Calculations on RbLuAsI (space group R3m) (at 1 GPa) with PBEsol yield a change in volume of -3.166 %.
Calculations on Zr2Ge2TeO (space group P4mm, tetragonal) (P = 7.5 GPa) with PBE yield a change in volume of -6.300 %.
Calculations on Cu2CdSnO4 (space group P-3m1, trigonal) (P = 2 GPa) with PBE+D3(BJ) yield a change in volume of -3.453 %.
With PBEsol, we obtain for InGa4As5 (space group R3m) (at 4 GPa) a change in volume of -5.293 %.
With PBE, we obtain for SnPb4Si (space group P3m1, trigonal) (P = 3 GPa) a change in volume of -7.944 %.
Calculations on Cs2AgBiIBr5 (space group I4mm) (at 6 GPa) with PBEsol yield a change in volume of -14.19 %.
With PBEsol, we obtain for stishovite (silicon(IV) oxide) (space group P42/mnm, tetragonal) (P = 2 GPa) a change in volume of -0.681 %.
With PBE, we obtain for CoRh (space group P4/mmm, tetragonal) (P = 12 GPa) a change in volume of -4.655 %.
With r²SCAN, we obtain for hcp Mg (space group P63/mmc) (at 4 GPa) a change in volume of -8.060 %.
Calculations on ZrTaCSi (space group R3m) (at 8 GPa) with PBE yield a change in volume of -4.142 %.
With r²SCAN, we obtain for HfW2CN2 (space group P3m1) (at 9 GPa) a change in volume of -2.584 %.
Calculations on W3Mo5N8 (space group P3m1) (at 4 GPa) with r²SCAN yield a change in volume of -1.035 %.
Calculations on PbRu2SnO6 (space group P4/mmm, tetragonal) (P = 2 GPa) with LDA yield a change in volume of -0.889 %.
Calculations on Ti4Mo2CN (space group P-3m1) (at 4 GPa) with PBE yield a change in volume of -2.052 %.
With PBE, we obtain for HfZr4O10 (space group R-3m) (at 3 GPa) a change in volume of -1.216 %.
Calculations on PdAuAl4 (space group R-3m, rhombohedral) (P = 7.5 GPa) with PBE yield a change in volume of -5.913 %.
With PBE, we obtain for FeCo6Pt7 (space group P4/mmm, tetragonal) (P = 10 GPa) a change in volume of -4.096 %.
Calculations on L10 MnNi (space group P4/mmm, tetragonal) (P = 6 GPa) with PBE (remark: doubtful: the run may have ended in a false, metastable or unconverged electronic or spin state) yield a change in volume of -3.744 %.
Calculations on Sr2GeMnO6 (space group P-3m1, trigonal) (P = 3 GPa) with PBEsol (remark: not the ground state) yield a change in volume of -2.974 %.
With r²SCAN, we obtain for La2TiRuO6 (space group P4/mmm, tetragonal) (P = 8 GPa) a change in volume of -3.590 %.
Calculations on WMoO6 (space group P4/mmm, tetragonal) (P = 3 GPa) with r²SCAN yield a change in volume of -1.194 %.
With r²SCAN, we obtain for Pb2ZnTe3 (space group I4/mmm, tetragonal) (P = 0.5 GPa) a change in volume of -1.303 %.
Calculations on 24R-carborundum (space group R3m, rhombohedral) (P = 6 GPa) with LDA yield a change in volume of -2.479 %.
With PBE, we obtain for LaFeS3 (space group R3m, rhombohedral) (P = 4.5 GPa) a change in volume of -9.118 %.